Computed values

* Na2ZnPtO4 [P2/c, monoclinic], temperature: 600, bands: hse06, doping: 19: Boltzmann transport at a constant relaxation time (r2SCAN's bands fitted to HSE06's, with spin-orbit coupling) CRTA Seebeck coefficient α at nh = 10¹⁹ cm⁻³ and T = 600 K 555 μV/K, hole conductivity effective mass at 600 K and a carrier concentration of 10¹⁹ cm⁻³ 6.82 m₀, complexity factor at 600 K under 10¹⁹ cm⁻³ hole doping 0.4, p-type PF_max (600 K, τ = 10 fs) 9.9 μW/(cm K²), maximum p-type power factor along the best axis at 600 K (τ = 10 fs) 15.6 μW/(cm K²), p-type power factor anisotropy at 600 K (best-axis peak over worst-axis value at the same doping) 3.0